RPBE//rev-vdW-DF2 run on CH3CH(CH3)OH/W(110) (remark: the same calculation in rev-vdW-DF2 missed its lab check) finished: adsorption energy (negative if bound) = -0.25 eV, formation energy (against CH4(g), H2O(g) and H2(g)) = 2.34 eV
r²SCAN+rVV10 run on AlCl3 on Ge(100)(2×1) with a single OH and a single H on each dimer, the OH groups aligned on one side of the row, molecularly adsorbed at 0.78 per nm² (remark: not checked against measurements; counts from the monomer, though the vapour can be largely dimers) finished: adsorption energy (negative if bound) = -2.37 eV
optB88-vdW//rev-vdW-DF2 run on CH3OH/Rh(211) (remark: the same calculation in rev-vdW-DF2 missed its lab check) finished: adsorption energy (negative if bound) = -0.85 eV, formation energy (against CH4(g), H2O(g) and H2(g)) = 0.30 eV
RPBE run on CH2 adsorbed on the clean TiN(100) surface, molecularly adsorbed at 0.86 per nm² (remark: the same calculation in r2SCAN+rVV10 missed its lab check) finished: adsorption energy (negative if bound) = -2.68 eV
rev-vdW-DF2//r²SCAN+rVV10 run on SiMe3Cl adsorbed on α-cristobalite SiO2(101) with 4.9 single silanols per nm², molecularly adsorbed at 0.61 per nm² (remark: the same calculation in r2SCAN+rVV10 missed its lab check) finished: adsorption energy (negative if bound) = -0.52 eV
r²SCAN+rVV10//rev-vdW-DF2 run on CH2NH adsorbate on TaSi2(10-12), Si-terminated (remark: the same calculation in rev-vdW-DF2 missed its lab check; the surface itself rearranges) finished: adsorption energy (negative if bound) = -2.23 eV, formation energy (against CH4(g), NH3(g) and H2(g)) = 0.45 eV
HSE06-D3//r²SCAN+rVV10 run on hexafluoroacetylacetone (enol) adsorbed on diamond(100)-(2×1), with one H on each dimer atom, molecularly adsorbed at 0.99 per nm² (remark: not checked against measurements) finished: adsorption energy (negative if bound) = -0.43 eV
RPA+rSE@PBEsol//r²SCAN+rVV10 run on Mo(CO)6 on freestanding 1L-MoS2, molecularly adsorbed at 0.72 per nm² (remark: not checked against measurements) finished: adsorption energy (negative if bound) = -0.37 eV
r²SCAN+rVV10//rev-vdW-DF2 run on MoOCl4 adsorbed on Mo(110) with an O precoverage of 10.7 nm⁻², A = 1.12 nm² (remark: the same calculation in rev-vdW-DF2 missed its lab check on clean surfaces; the layer rearranges into a higher form than its reference, and a lower one may exist; a pose with a barely broken bond is lower; an adsorbed state may be short-lived; it may split as it lands; the layer has a lower arrangement that the search missed) finished: adsorption energy (negative if bound) = -3.69 eV, change in adsorption energy from the clean surface (positive if weaker) = 3.10 eV
rev-vdW-DF2//r²SCAN+rVV10 run on SiMeCl3 adsorbed on bare α-Al2O3(0001), molecularly adsorbed at 0.73 per nm² (remark: not checked against measurements; at best metastable, as a reacted form is lower in r2SCAN+rVV10) finished: adsorption energy (negative if bound) = -0.81 eV
rev-vdW-DF2//r²SCAN+rVV10 run on pyridine adsorbed on fluorinated monoclinic HfO2(001), with 7.6 bridging F per nm², coverage 0.95 per nm², intact (remark: not checked against measurements; one of several forms of this termination; the surface is metastable, as it has a lower form) finished: adsorption energy (negative if bound) = -1.41 eV
ωB97M-V//r²SCAN+rVV10 run on methanol adsorbed on clean InP(110), molecularly adsorbed at 0.68 per nm² (remark: the same calculation in r2SCAN+rVV10 missed its lab check) finished: adsorption energy (negative if bound) = -1.02 eV